β-tellurium dioxide in Pbca, no. 61 (pressurized to 6 GPa) was studied in rev-vdW-DF2, where its hole conductivity effective mass (directional harmonic mean) equals 0.713 mₑ.
In3B2Sb5 in I-4m2, no. 119 was studied in GGA-PBEsol, where its N(E) within ~0.2 eV of E_F equals 0.144 states/eV per atom.
Within DFT-LDA, intermetallic FePd3Pt5 in Imm2, no. 44 (ferromagnetic) is found to have a N(E) within ~0.4 eV of E_F of 1.080 states/eV per atom, a spin polarisation of the electronic states near the Fermi level of -6.41 % and a maximum atom-resolved spin moment of 3.219 μB.
L12 TiPd3 in Pm-3m, no. 221 (uniaxially strained by -3.6% along [111], zero transverse strain) was studied in HSE, where its calculated energy band gap equals 0.0 eV.